First-principles data

r2SCAN+rVV10 gives NbOI₂-type TaOFCl monolayer, Cl/F bridge-ordered, metals dimerized across Cl (in a form with no polar shift, on the polar form's lattice) (remark: not checked against measurements; it has no polar well) a ΔE relative to the polar phase of 0.0 meV per 8-atom cell.
DFT-LDA predicts that a two-dimensional HfOCl₂ monolayer with the NbOI₂-type lattice (in a form with no polar shift, on the polar form's lattice) (remark: not checked against measurements; it has no polar well) has a ΔE relative to the polar phase of 0.0 meV per 8-atom cell.
DFT (PBEsol) predicts that a two-dimensional TiOCl₂ monolayer with the NbOI₂-type lattice (in a form with no polar shift, on the polar form's lattice) (remark: not checked against measurements) has a ΔE relative to the polar phase of 205.60 meV per 8-atom cell.